Simulation summary

Crystal	System	Theory	Result
gaseous TaI4⁻	triplet, anion of: tantalum tetraiodide	ωB97X-D3(BJ)	Hirshfeld partial charge on tantalum 0.15 e; Hirshfeld atomic charge of each I -0.29 e; net Hirshfeld spin population at the Ta site 1.55; Hirshfeld spin population ρ_spin of each I 0.11
gaseous TaO(OMe)⁻	doublet, anion of: methoxooxotantalum	ωB97X-D3(BJ)	Hirshfeld partial charge on tantalum -0.15 e; net Hirshfeld charge on the single-atom oxygen ligand of the central tantalum -0.53 e; methoxy group Hirshfeld charge q(OMe) -0.32 e; net Hirshfeld spin population at the Ta site 0.99; Hirshfeld Nα − Nβ for the terminal O on the central Ta -0.01; Hirshfeld α − β electron population of the CH3O fragment 0.02
gaseous TaO2Br	name: bromodioxotantalum	ωB97X-D3(BJ)	Hirshfeld partial charge on tantalum 0.95 e; Hirshfeld atomic charge of each O -0.40 e; Hirshfeld partial charge on bromine -0.14 e
gaseous Ta(GeH3)Cl4⁺	doublet, rearranged, cation of: tetrachloro(germyl)tantalum	ωB97X-D3(BJ)	Hirshfeld partial charge on tantalum 0.62 e; least positive chlorine partial atomic charge (Hirshfeld) -0.08 e; highest net charge on an individual chlorine atom from Hirshfeld population analysis 0.04 e; net Hirshfeld spin population at the Ta site 0.78; minimum stockholder (Hirshfeld) spin population at an individual Cl atom 0.01; max. Hirshfeld spin on any one Cl atom 0.10